Computed values

crystal, space group, case, theory, remark, spin-up minus spin-down electron count in the atom's Voronoi cell [electrons]
monoclinic hafnium oxide, -, "Cu interstitial complexed with substitutional Ca on the Hf site (Cu_i–Ca_Hf), charge 0, spin 1/2, about C1 symmetry, nucleus: Cu with 4 O at 1.90 to 1.94 Å, 1 Ca at 2.52 Å and 1 Hf at 2.58 Å, part of the defect and with the most spin", PBEsol on HSE06 geometries, -, 0.521
3C-SiC, F-43m, "B on C's site next to B on Si's site, 3C polytype, charge -1, spin 1/2, about C3v symmetry, nucleus: Si with 3 C at 1.89 to 1.92 Å and 1 B at 1.93 Å, 1.93 Å from the atom with the most spin, mean of 3 alike", PBEsol on HSE06 geometries, -, 0.013
Si (silicon), -, "substitutional Sn complexed with substitutional Au (SnSi–AuSi), charge +1, spin 1, about C3v symmetry, nucleus: Si with 4 Si at 2.36 to 2.37 Å, 5.73 Å from the atom with the most spin, mean of 3 alike", DD-PBE0 on HSE06 geometries, the ground state is unsure, 0.022
HfZrO4, Pc, "F on O's site next to Y on Zr's site, polar orthorhombic phase, Hf and Zr in alternate (001) planes, charge +1, spin 1/2, on the O site with 1 Hf and 2 Zr at a mean 2.11 Å, about C1 symmetry, nucleus: F with 1 Hf at 2.17 Å, 1 Y at 2.20 Å, 1 Zr at 2.27 Å and 1 O at 2.41 Å, part of the defect, 3.18 Å from the atom with the most spin", r2SCAN on HSE06 geometries, "a lower, rearranged state exists", -0.001